formula & space group & system & theory & remark & result & expt. \\
\hline
SiGe & Pm & - & DFT (PBEsol) & doubtful: it includes the strain energy of another functional's geometry & formation energy 0.02 eV/atom & - \\
B2 FeV & - & (110) surface plane, 6.0 Å thick layer & DFT (PBEsol) & - & work function 4.67 eV & - \\
Nb3CN2 & P-6m2 & antimony at the niobium position (next to 6 N), 1 of 12 replaced & DFT (PBEsol) & - & density of states within about 0.4 eV of the Fermi level 0.386 states/eV per atom & - \\
CuP2 & P2_1/c & neutral antisite phosphorus on the copper sublattice, 24-atom simulation cell, P-rich chemical potentials & PBEsol+D4 & - & formation energy 2.20 eV & - \\
zinc-blende InP & F-43m & neutral P-on-In antisite, 32-atom cell & hybrid DFT (HSE06) & - & theoretical widest gap near the Fermi level 0.775 eV; theoretical gap between filled and empty levels 0.775 eV & undoped InP (F-43m): band gap = 1.35 eV (300 K) \\
D023 Al3Hf & - & (100) surface plane, 7.9 Å thick layer & DFT (r2SCAN) & doubtful: it includes the strain energy of another functional's geometry & surface energy 1.82 J/m2 & - \\
ZrTiSr2O6 & P4/mcc & - & PBEsol+U & - & mean electron effective mass 0.77 m_e & - \\
SnGe & P-6m2 & - & PET-OMAD-S (machine-learned potential) & - & volume 28.5 Å³/atom & - \\
AlGa2InO6 & Cm & - & SCAN & - & theoretical widest gap near the Fermi level 2.533 eV; theoretical gap between filled and empty levels 2.533 eV & - \\
Sn2MoS6 & C2/m & freestanding sheet, 1-layer slab & r²SCAN+rVV10 & doubtful: the cells may differ in a second way, such as a distortion that only some of them made, so their differences needn't come from the stated change & work function 6.15 eV & - \\
half-Heusler ZnLiAs & - & - & DFT (PBE) & - & volume 17.8 Å³/atom & - \\
W5S4Se2Te4 & Cm & - & DFT (LDA) & doubtful: it includes the strain energy of another functional's geometry & formation energy -0.55 eV/atom & - \\
Zn2CaSb2 & P-3m1 & - & DFT (LDA) & - & density of states within about 0.2 eV of the Fermi level 0.055 states/eV per atom & - \\
Cd2MgSTe2 & I-4m2 & neutral antisite tellurium on the cadmium sublattice, cell size N_atoms = 30 & B3LYP & doubtful & theoretical widest gap near the Fermi level 1.235 eV & - \\
L12 NiFe3 & - & (111) surface plane, 8.0 Å thick layer & vdW-DF & - & density of states within about 0.2 eV of the Fermi level 1.143 states/eV per atom; spin polarisation near the Fermi level -51.63 %; largest spin moment on one atom 2.713 μB & - \\
W2ReS6 & Cm & - & rev-vdW-DF2 & - & formation energy -0.85 eV/atom & - \\